Simulation summary

With the study of a defect (r2SCAN, against HSE06's band edges), we obtain for gold substituting for silicon in 4H-silicon carbide in P63mc, No. 186 a ΔEf of the defect at midgap under optimal growth conditions for its formation of 5.94 eV and an E_form (lowest-energy defect site, midgap EF, growth conditions favouring the defect) of 5.94 eV.

With HSE06 with spin-orbit coupling where it matters, at 300 K, we obtain for beta-NaFeO2-type magnesium tin nitride an n-type DOS effective mass md* at the HSE06 level of 0.20 m0.

With r2SCAN+rVV10, we obtain for triclinic Ni8Zn in P-1, No. 2 an incompressibility of 213 GPa.

With the study of adsorption in BEEF-vdW (on RPBE's structures), we obtain for a (0001)-oriented surface of hexagonal PaPt3 in P63/mmc, No. 194 (slab: large) a standard deviation of the hydrogen adsorption energy over the BEEF-vdW ensemble of 0.11 eV, a standard deviation of the sulfur adsorption energy over the BEEF-vdW ensemble of 0.25 eV and a BEEF-vdW ensemble uncertainty in the adsorption energy difference between H and S of 0.21 eV.

Calculations on antimony substituting for beryllium in tetragonal Be2GeSiAs4 in I-4, No. 82 with a hydrogen-like model (on r2SCAN's band mass) (remark: a hydrogen-like estimate) yield a donor level below the CBM (HSE06) of 0.03 eV.

Calculations on the (0001) surface of D019 Co3Pt in P63/mmc with RPBE (remark: on (0001), C next to Co, O to Co and Pt) yield an E_ads(dissociated CO2, adjacent fragments, RPBE) of 0.43 eV.

Calculations on the (211) surface of cubic perovskite SrFeO3 in Pm-3m with DFT (r2SCAN) (remark: on (211), N next to Fe and Sr, H to Fe and O, at a higher saddle than the lowest, with the bond at 1.27 Å) yield a transition-state energy ETS for dissociative adsorption of NH3 (r²SCAN) of -0.295 eV.

With DFT (r2SCAN), we obtain for phosphorus dissolved at low concentration in rhombohedral Zr4CN3 in R-3m, No. 166 a phosphorus heat of solution of -0.60 eV, an E_sol(P) at the solubility limit of 2.10 eV and a change in supercell volume due to one P atom of 10.1 Å^3.

Calculations on interstitial Ga in Pt13B2 in P-1 with DFT (r2SCAN) yield a binding energy Eb of one inserted Ga atom of -0.58 eV, a relaxation volume of one Ga interstitial of 15.1 Å^3 and a ΔM_tot of the cell on adding one Ga atom of 0.00 μ_B.

Calculations on monoclinic PTe16Se7O56 in Cm, No. 8 with HSE06+D3 yield a D_calc of 4.92 g/cm^3 and an energy relative to the most stable decomposition products of 46 meV per atom.

Calculations on tetragonal CuZn2GaTe4 in I-42m, No. 121 with DFT (r2SCAN) yield a calculated min. direct gap of 1.12 eV.

Calculations on triclinic Nd4NiMn3O12 in P-1, No. 2 with r2SCAN+U yield a shear modulus of elasticity of 77 GPa and an elastic modulus (E) of 202 GPa.

Calculations on triclinic Na2Mg5(PO4)4 in P-1, No. 2 with DFT (r2SCAN) yield a formation energy of -2.78 eV per atom.

With DFT (r2SCAN), we obtain for tetragonal HfZr2Ni4Sb4 in P-42m, No. 111 a D_calc of 8.14 g/cm^3, an energy relative to the most stable decomposition products of 24 meV per atom and an atomization energy per atom of 4.92 eV per atom.

Calculations on GdBiS3 in R3c with DFT (r2SCAN) yield an elongation of the equilibrium morphology of 1.

Calculations on boron at an interstitial site in hexagonal Pt2Te in P63/mmc, No. 194 with DFT (r2SCAN) (remark: sensitive to the k-mesh) yield a binding energy Eb of one inserted B atom of -0.76 eV.

Calculations on a (112)-oriented surface of tetragonal LiCu3 in I4/mmm, No. 139 with the study of adsorption in HSE06+D4 (starting from r2SCAN's structures) yield an E_ads(S) from HSE06+D4 of -1.92 eV.

Calculations on La2C in R-3m with r2SCAN+rVV10 yield a calculated band-gap energy of 0.00 eV.

With r2SCAN+U, we obtain for orthorhombic CoIn11W12O48 in Cmmm, No. 65 (remark: the magnetic order is undecided) a largest local moment of 2.60 μ_B, a magnetization of 0.19 T, an absolute value of the spin polarization at EF of 100 % and an energy gain of the FM state over the most stable alternative spin configuration of 1 meV per magnetic atom.

Calculations on tetragonal Y2NiIn8 in P4/mmm, No. 123 with DFT (r2SCAN) yield a formation energy of -0.44 eV per atom.

With r2SCAN+U, we obtain for sigma-nickel pyrophosphate in P21/c, No. 14 a largest local moment of 1.74 μ_B, a magnetization of 0.00 T and an energy gain of the FM state over the most stable alternative spin configuration of -3 meV per magnetic atom.

With DFT (r2SCAN), we obtain for a (11-22)-oriented surface of hexagonal BaYPd8B2 in P6/mmm, No. 191 a work function Φ of 3.77 eV.

Calculations on the (011) surface of ZnHfN2 in Pna21 with r2SCAN+rVV10 (remark: may be polar) yield a specific surface energy of 2.14 J m⁻².

Calculations on tetragonal CuGa3As2Te2 in P-4m2, No. 115 with hybrid DFT (HSE06) yield a calculated band-gap energy of 0.86 eV.

Calculations on CuAlTeSe in Cc with HSE06+D3 yield an average volume per atom of 23.5 Å3/atom.

With DFT (LDA), we obtain for the (10-10) surface of YCo(CN)6 in P63/mmc (no spin) a specific surface energy of 0.72 J m⁻².

With DFT (r2SCAN), we obtain for hexagonal NaSrP in P-62m, No. 189 an ion-clamped dielectric constant (r²SCAN) of 6.70.

Calculations on the (010) surface of alpha-Bi2O3 in P21/c with r2SCAN+rVV10 yield a specific surface energy of 0.48 J m⁻².

With hybrid DFT (HSE06), we obtain for monoclinic Sr2Al2SiO7 in P21, No. 4 a calculated min. direct gap of 6.18 eV and a calculated band gap with SOC of 5.98 eV. Measurements on Sr2Al2SiO7 (tetragonal, P-421m) find an optical gap of 5.72 eV (powder, host absorption edge, undoped, diffuse reflectance).

With the study of a defect (r2SCAN, against HSE06's band edges), we obtain for magnesium substituting for aluminum in tetragonal Al4C2SeS in I-4, No. 82 a ΔEf of the defect at midgap under optimal growth conditions for its formation of 2.61 eV and an E_form (lowest-energy defect site, midgap EF, growth conditions favouring the defect) of 2.61 eV.

With r2SCAN+rVV10, we obtain for orthorhombic SrAl2Te2Se2 in Cccm, No. 66 a shear modulus of elasticity of 18 GPa and an elastic modulus (E) of 46 GPa.

Calculations on gold at an interstitial site in triclinic Ta6S in P-1, No. 2 with DFT (r2SCAN) (remark: with one S atom pushed out of its site) yield a relaxation volume of one Au interstitial of 21.0 Å^3.